Calculated properties

| Compound | Space group | Functional | Result |
|---|---|---|---|
| AmS₂ | P2₁/c, #14 | DFT (r2SCAN) | average volume of americium atoms by Bader partitioning 19.1 Å3; average volume of sulfur atoms by Bader partitioning 22.4 Å3 |
| Hf₃Fe₂Ru | P4/mmm, #123 | DFT (r2SCAN) | L* (CIELAB colour) 75; CIE 1976 a* coordinate 2; color parameter b* -2; C* 3 |
| V2RuN | P63/mmc | DFT (r2SCAN) | reflectance at a wavelength of 450 nm 69 %; reflectance at a wavelength of 550 nm 67 %; reflectance at a wavelength of 633 nm 65 %; reflectance at a wavelength of 650 nm 66 % |
| K₃Tm₂YSe₆ | C2/m, #12 | r²SCAN+rVV10 | hole eff. mass (a direction) 0.50 m_e; b-axis hole effective mass 0.50 m_e; hole effective mass m_h* normal to the (001) plane 3.1 m_e |